Simulation summary

Q: What does DFT-r2SCAN give for Ti3Sn (I4/mmm)?
A: The reflectance (λ = 450 nm) is 51 %, the reflectance (λ = 550 nm) is 54 %, the reflectance (λ = 633 nm) is 56 % and the reflectance (λ = 650 nm) is 56 %.

Task: estimate the DFT-r2SCAN result for Lu13Ni6In (R-3m).
Answer: d_NN(Ni–Ni) 2.55 angstrom, d_NN(Lu–Ni) 2.61 angstrom and d_NN(Lu–In) 3.25 angstrom

Q: What does DFT-r2SCAN give for Mn1 Si1 Tb1 (Pnma, #62)?
A: The mean Bader basin volume V_Bader of Tb is 17.6 Å3, the mean Bader basin volume V_Bader of Mn is 15.8 Å3 and the mean Bader basin volume V_Bader of Si is 24.3 Å3.

Task: estimate the DFT-r2SCAN result for Ge1 In1 La4 (C2/c, #15).
Answer: In 5p electron count per atom (filled states) 2.2, mean energy of the filled indium 5p states measured from the Fermi level -1.14 eV, Ge 4s electron count per atom (filled states) 1.4, mean energy of the filled germanium 4s states measured from the Fermi level -8.05 eV, Ge 4p electron count per atom (filled states) 2.8 and mean energy of the filled germanium 4p states measured from the Fermi level -1.98 eV

Task: estimate the DFT-r2SCAN result for Fe4 Ir1 Mn1 Si2 (P-4m2, #115).
Answer: principal EFG component V_zz at the Mn site 1.01 ×10²¹ V/m², EFG asymmetry parameter η at the Mn site 0.00, modulus of the manganese nuclear quadrupole coupling e²Qq/h 8.03 MHz, highest nuclear quadrupole resonance frequency of manganese 2.41 MHz, principal EFG component V_zz at the Si site 0.04 ×10²¹ V/m² and EFG asymmetry parameter η at the Si site 0.93

Q: What does r²SCAN+U give for As1 Cu1 K1 O4 (I-4, #82)?
A: The calculated band gap E_g is 2.14 eV.

Q: What does r²SCAN+rVV10 give for Ba1 Li1 Sb1 (P63/mmc, #194)?
A: The ratio of bulk modulus to shear modulus is 1.28, the longitudinal sound velocity v_L is 3.84 km/s, the transverse wave speed c_T is 2.37 km/s, the mean sound velocity v_m is 2.62 km/s, the Θ_D is 246 K and the minimum lattice thermal conductivity is 0.48 W/mK.

Q: What does r²SCAN shifted to the HSE06 gap give for Ga1 O2 Rb1 (I-42d, #122)?
A: The threshold energy for direct absorption of 1 per micrometer is 4.90 eV, the calculated E_onset − E_g is 0.06 eV, the threshold energy for direct absorption of 10 per micrometer is 5.52 eV, the coefficient of direct absorption for 589 nm light is 0.00 per μm and the ideal solar conversion efficiency of a 0.5 micron thick PV cell without phonon-assisted absorption is 0.0 %.